{"compound": "CaCo2Si2", "space_group": "I4/mmm", "system": "+3% uniaxial strain along [110], other dimensions held", "method": "MACE-MPA-0 (machine-learned potential)", "E_strained − E_unstrained [meV/atom]": 8.113, "applied uniaxial stress (σ > 0 for tension) [GPa]": 5.479}